HCOOH adsorbed on the (0001) face of ruthenium after preadsorption of 1.9 C5H4CH3 groups per nm², 1.59 nm² cell | rev-vdW-DF2 (remark: this method missed its lab check on clean surfaces; the clean surface's cell may differ in width) | change in adsorption energy from the clean surface (positive if weaker) 0.03 eV